First-principles data

Crystal, Symmetry, Case, Functional, E_vac − E_VBM [eV]
α-NaAlH4, -, "(1 0 1) facet, top layer H, then H, Al and H, from the bulk band edges", r2SCAN, 7.78
Y6OsI10, P-1, "(1 1 -3) facet, top layer 4 I (out of Y4OsI10), then Y, Y4OsI6 (out of Y4OsI10) and Y, from the bulk band edges", r2SCAN+rVV10, 4.28
rock salt CrN, Fm-3m, "(1 1 1) facet, top layer half a plane of N, then Cr, from the bulk band edges", HSE06, 6.73
Sr5CaSe6, C2/m, "(010) surface, ending in Sr2Se2 over SrCaSe2, from the bulk band edges", r2SCAN+rVV10, 4.71
LaAgTeS, R-3m, "(0001) facet, top layer Ag, then Te, from the bulk band edges", HSE06, 5.64
Cs2ZnBr4, Pnma, "(0 1 0) facet, top layer Br, then Cs2ZnBr2, from the bulk band edges", HSE06, 7.28
MgCdTe2, Pmc21, "(100) surface, ending in MgTe over CdTe, from the bulk band edges", HSE06, 6.00
Ni2Ge(BO3)2, R-3, "(01-15) facet, top layer O, then NiBO2, from the bulk band edges", HSE06, 6.22
Y3CuSiS7, P6_3, "(11-20) facet, top layer Y, then YS, from the bulk band edges", r2SCAN, 4.53
K2MnP2S6, P2_1/c, "(0 1 1) facet, top layer KS2, then K, from the bulk band edges", HSE06, 5.60
MgTa2S4, Imm2, "(0 1 0) facet, top layer half a plane of Mg, then 2 S, from the bulk band edges", r2SCAN, 3.94
CaTi2O4-type MgCr2O4, -, "(0 0 1) facet, top layer O, then Cr, from the bulk band edges", r2SCAN+U, 5.86
Ruddlesden–Popper Sr3Ti2O7, -, "(1 0 1) facet, top layer half a plane of Sr, then O, Sr and O, from the bulk band edges", r2SCAN, 4.30
Sr(NO3)2, Pa-3, "(1 1 1) facet, top layer 3 O, then 3 O and 3 N, from the bulk band edges", HSE06, 9.81
BaS2O7, P-1, "(0 0 1) facet, top layer half a plane of Ba, then 3 O, from the bulk band edges", r2SCAN, 6.58
BaZnGeSe4, Ama2, "(0 1 0) facet, top layer half a plane of Ba, then Se, from the bulk band edges", r2SCAN+rVV10, 4.20